Computed values

- ordered MgHfSb0.5As0.5 (space group Cmcm): r²SCAN cell volume per atom 21.6 Å³/atom
- RuCu3Al6 (space group P3m1), Sn substituting for Al (site 3 of 6), 1 in 24: r²SCAN mean density of states in a window of roughly ±0.4 eV centred on EF 0.197 states/eV per atom
- Ti6GaC (space group R-3), (11-20) surface, 11.6 Å film: vdW-DF2 electron work function 3.89 eV
- FeCo2Pt (space group I-4m2): r²SCAN ΔEf -0.15 eV per atom
- Nb5Cr4Fe (space group P4/mmm), (110) surface, 4.3 Å film: r²SCAN total magnetic moment per atom 0.90 Bohr magnetons per atom
- InAl5P3Sb3 (space group P3m1), neutral P-on-Al antisite (site 4 of 5), 48-atom cell: vdW-DF-cx calculated gap between the highest occupied and lowest unoccupied levels 0.000 eV
- LaNiAl4Ge2 (lanthanum nickel aluminum germanide) (space group R-3m), (10-10) facet, thickness t = 5.9 Å: PBEsol E_surf 1.48 J m⁻²
- TaV3Mn4Co8 (space group Pm-3m): r²SCAN crystal density 8.717 g/cc, average nearest-neighbor distance 2.491 Å, a 5.801 Å, average distance from Ta to its 8 nearest neighbors 2.555 Å, average distance from V to its 8 nearest neighbors 2.498 Å
- PdAs2O6 (space group P-31m), (11-20) facet, thickness t = 7.4 Å: PBEsol (remark: doubtful: the gap is so narrow that the bands may be crossed or inverted) calculated E_gap 0.10 eV
- LiCd2GaSe2S2 (space group Fmm2): PBEsol average high-frequency dielectric constant 6.106, n_avg (long-wavelength limit, mean over directions) 2.471
- Mg3Si2 (space group P43212), (100) surface, 7.8 Å film: LDA calculated E_gap 0.00 eV
- SO3 (space group P21/c), vanadium at the sulfur position, 1 out of 8: r2SCAN+D3(BJ) a 6.144 Å, cell parameter along the b axis 4.149 Å, c-axis length 8.879 Å, average distance from the dopant site to its 2 nearest neighbors 1.634 Å, per-atom volume change ΔV/V0 2.764 %
- BiCd2AsO6 (space group Cmc21), neutral oxygen-site vacancy (site 2 of 4), periodic cell with 40 atoms: r2SCAN0+SOC calculated widest DOS gap near the Fermi level EF 4.200 eV, calculated gap between the highest occupied and lowest unoccupied levels 4.200 eV
- Ag2SbS3 (space group Imm2), (100) facet, thickness t = 9.2 Å: r²SCAN calculated E_gap 1.26 eV
- CaF2-type Al2Pt, titanium at the platinum position, 1 out of 8: HSE06 substitution energy 5.07 eV
- Hf2MnB2 (hafnium manganese boride) (space group P4/mbm), (101) facet, thickness t = 8.7 Å: HSE06 (remark: doubtful) electron work function 3.55 eV
- intermetallic Pt7Sn (space group Fm-3m), zinc at the tin position, 1 out of 4: rev-vdW-DF2 mean density of states in a window of roughly ±0.4 eV centred on EF 1.010 states/eV per atom
- intermetallic V4CrMn (space group P4/mmm), (110) facet, thickness t = 4.1 Å: r²SCAN E_surf 3.11 J m⁻²
- intermetallic Ti4IrRh (space group P4/mmm), (101) facet, thickness t = 11.6 Å: PET-OMat-S (machine-learned potential) E_surf 2.13 J m⁻²
- Cu6ZnGa (space group P-6m2), Si substituting for Ga, 1 in 6: BEEF-vdW (remark: doubtful: it includes the strain energy of another functional's geometry) substitution energy 0.22 eV
- ordered Sn0.5Ge0.25Si0.25 (space group Pm): PBEsol cell volume per atom 27.6 Å³/atom
- NbNi3, (0001) film, about 13 Å thick, with V for the outermost Nb: HSE06 total magnetic moment per atom 0.10 Bohr magnetons per atom
- Hf5N2 (space group P-1): MS-PBEl mean density of states in a window of roughly ±0.4 eV centred on EF 0.569 states/eV per atom
- TiCo2NiSi2 (space group P21/m): LDA (VWN) calculated E_gap 0.00 eV